compound & symmetry & case & functional & remark & result \\
\hline
sinoite (disilicon dinitride oxide) & - & substitutional Cd impurity at the Si site ($\mathrm{Cd_{Si}}$) & DD-RSH-CAM & - & distance from the Cd atom to its nearest neighbour, O (charge -1) 1.98 Å; displacement of the Cd atom from the lattice site (charge -1) 0.46 Å; distance from the Cd atom to its nearest neighbour, O (charge -2) 2.02 Å; displacement of the Cd atom from the lattice site (charge -2) 0.27 Å; distance from the Cd atom to its nearest neighbour, N (charge -4) 2.18 Å; displacement of the Cd atom from the lattice site (charge -4) 0.79 Å \\
PbZrO3 & Pbam & Cd on Pb's site, on the 4h site with 8 O neighbours at a mean 2.73 Å & r2SCAN & this charge state isn't settled & distance from the Cd atom to its nearest neighbour, O (charge +1) 2.25 Å; displacement of the Cd atom from the lattice site (charge +1) 0.26 Å; distance from the Cd atom to its nearest neighbour, O (charge 0) 2.25 Å; displacement of the Cd atom from the lattice site (charge 0) 0.25 Å; distance from the Cd atom to its nearest neighbour, O (charge -2) 2.79 Å; displacement of the Cd atom from the lattice site (charge -2) 0.42 Å \\